Simulation summary

Crystal & Functional & Remark & Result \\
\hline
breakdown of SiF2(CH3)2 already adsorbed on molybdenum (110) into SiF2CH3* and CH3* & rev-vdW-DF2 & this method missed its lab check; DFT didn't follow the whole path & energy barrier for the surface reaction from the adsorbed initial state 0.58 eV; ETS − E(gas-phase reactant) 0.13 eV \\
breakdown of CH3C(CH)O already adsorbed on ruthenium (0001) into CH3CO* and CH* & r2SCAN+rVV10//rev-vdW-DF2 & the same calculation in rev-vdW-DF2 missed its lab check & energy barrier for the surface reaction from the adsorbed initial state 0.45 eV \\